First-principles data

[rVV10] C12H10Cl2CdN2O4 [P-1]: volume = 11.0 Å³ per atom
[DFT-LDA] VNi2Si3 [Fmmm] (remark: doubtful: it includes the strain energy of another functional's geometry): energy of formation = -0.34 eV per atom
[r²SCAN] Na2Li2TiS2O2 [C2/m], at 8 GPa: volume = 12.4 Å³ per atom
[HSE] CoNi2Ga [P4/mmm], -2% biaxial strain parallel to (001): density of states within about 0.2 eV of the Fermi level = 0.345 states/eV per atom, spin polarisation near the Fermi level = -23.06 %, largest spin moment on one atom = 2.031 μB, energy relative to the unstrained cell = 5.256 meV/atom, mean in-plane stress, positive in tension = -3.485 GPa